First-principles data

gaseous AlMe2(OPh), name: dimethyl(phenoxo)aluminium
functional: ωB97M-V//ωB97X-D3(BJ)
remark: not checked against measurements
vertical ionisation energy (VIE): 8.22 eV
IP_ad: 7.77 eV
adiabatic electron affinity: 0.12 eV
anion vertical electron detachment energy (VEDE): 1.07 eV

gaseous SnO2, name: tin dioxide
functional: CCSD(T)//ωB97X-D3(BJ)
remark: not checked against measurements
vertical ionisation energy (VIE): 11.10 eV
IP_ad: 10.93 eV
EA_v: 1.26 eV
adiabatic electron affinity: 2.25 eV
anion vertical electron detachment energy (VEDE): 3.21 eV

gaseous AlH(OH2), name: aquahydridoaluminium
functional: r²SCAN-D4//ωB97X-D3(BJ)
remark: not checked against measurements; a structure keeps a stray imaginary mode
vertical ionisation energy (VIE): 6.88 eV
IP_ad: 6.59 eV
adiabatic electron affinity EA_ad (anion fragments into a weakly bound complex): 0.42 eV

gaseous Mo(PF3)4, name: tetrakis(trifluorophosphine)molybdenum
functional: r²SCAN-D4//ωB97X-D3(BJ)
remark: not checked against measurements
vertical ionisation energy (VIE): 8.81 eV
IP_ad: 8.20 eV
EA_v: 1.89 eV
adiabatic electron affinity: 2.37 eV
anion vertical electron detachment energy (VEDE): 2.76 eV

gaseous Si(NMe2)2(OEt), name: bis(dimethylamido)(ethoxo)silicon
functional: PBE0-D3(BJ)//ωB97X-D3(BJ)
remark: not checked against measurements
vertical ionisation energy (VIE): 6.74 eV
IP_ad: 5.31 eV
EA_v: 0.19 eV
adiabatic electron affinity: 1.02 eV
anion vertical electron detachment energy (VEDE): 1.66 eV

gaseous ZrS, name: zirconium monosulfide
functional: B2GP-PLYP-D3(BJ)//ωB97X-D3(BJ)
remark: not checked against measurements; a ground state's spin is unsure; not a one-electron transition, so may not be a spectrum's first strong band
vertical ionisation energy (VIE): 6.82 eV

gaseous Si(NMe2)2, name: bis(dimethylamido)silicon
functional: ωB97M-V//ωB97X-D3(BJ)
remark: not checked against measurements
vertical ionisation energy (VIE): 7.79 eV
IP_ad: 7.56 eV

gaseous SiCl3(Me-amd), name: trichloro(N,N'-dimethylacetamidinato)silane
functional: B2GP-PLYP-D3(BJ)//ωB97X-D3(BJ)
remark: not checked against measurements
vertical ionisation energy (VIE): 8.97 eV
IP_ad: 8.55 eV
adiabatic electron affinity: 0.27 eV
anion vertical electron detachment energy (VEDE): 1.69 eV

gaseous SbOCl3, name: trichlorooxoantimony
functional: PBE0-D3(BJ)//ωB97X-D3(BJ)
remark: not checked against measurements
vertical ionisation energy (VIE): 10.73 eV
IP_ad: 10.10 eV
EA_v: 1.95 eV
adiabatic electron affinity: 3.12 eV
anion vertical electron detachment energy (VEDE): 4.24 eV

gaseous MoF3Cl3, name: trichlorotrifluoromolybdenum
functional: CCSD(T)//ωB97X-D3(BJ)
remark: not checked against measurements
vertical ionisation energy (VIE): 11.65 eV
IP_ad: 10.72 eV

gaseous Sn(O2CH), name: (formato)tin
functional: B2GP-PLYP-D3(BJ)//ωB97X-D3(BJ)
remark: not checked against measurements
vertical ionisation energy (VIE): 6.95 eV
IP_ad: 6.87 eV
EA_v: 0.46 eV
AEA (anion rearranges): 0.95 eV
VDE of the rearranged anion: 1.46 eV

gaseous Sc(MeCp)2, name: bis(methylcyclopentadienyl)scandium
functional: B2GP-PLYP-D3(BJ)//ωB97X-D3(BJ)
remark: not checked against measurements
vertical ionisation energy (VIE): 4.88 eV
IP_ad: 4.83 eV

gaseous AlCl3(AsH3), name: (arsine)trichloroaluminium
functional: B2GP-PLYP-D3(BJ)//ωB97X-D3(BJ)
remark: not checked against measurements
vertical ionisation energy (VIE): 10.88 eV
adiabatic electron affinity: 0.84 eV
anion vertical electron detachment energy (VEDE): 2.35 eV

gaseous BCl(OMe), name: chloro(methoxo)boron
functional: B2GP-PLYP-D3(BJ)//ωB97X-D3(BJ)
remark: not checked against measurements
vertical ionisation energy (VIE): 8.31 eV
IP_ad: 6.51 eV
EA_v: 0.34 eV
adiabatic electron affinity: 0.80 eV
anion vertical electron detachment energy (VEDE): 1.48 eV

gaseous GaMe(NMe2), name: (dimethylamido)(methyl)gallium
functional: B2GP-PLYP-D3(BJ)//ωB97X-D3(BJ)
remark: not checked against measurements
vertical ionisation energy (VIE): 7.24 eV
IP_ad: 6.04 eV
EA_v: 0.74 eV
adiabatic electron affinity: 1.20 eV
anion vertical electron detachment energy (VEDE): 1.52 eV

gaseous CF3C≡CF, name: tetrafluoropropyne
functional: B2GP-PLYP-D3(BJ)//ωB97X-D3(BJ)
vertical ionisation energy (VIE): 12.06 eV
IP_ad: 11.64 eV
adiabatic electron affinity: 0.77 eV